| compound | space group | functional | stiffness coefficient c11 [GPa] | stiffness coefficient c12 [GPa] | stiffness coefficient c13 [GPa] | stiffness coefficient c33 [GPa] | stiffness coefficient c44 [GPa] |
|---|---|---|---|---|---|---|---|
| Zr2NS | P63/mmc | r²SCAN | 286 | 105 | 125 | 318 | 130 |